Formula, Symmetry, System, Functional, Remark, Substitution energy [eV]
Al2HgS4, "I41/amd, tetragonal", "bismuth substitutional on mercury, 1 in 4", MACE-MPA-0 (machine-learned potential), -, 0.95
MoAlB, C2/c, "Zn substituting for Al, 1 in 10", vdW-DF-C09, doubtful: it includes the strain energy of another functional's geometry, 0.11
indium(III) antimonide-I, -, "germanium substitutional on antimony, 1 in 16", DFT-PBEsol, doubtful, 0.57
Ge5Si3, P3m1, "Sb substituting for Ge (site 5 of 5), 1 in 20", DFT-PBE, -, 0.82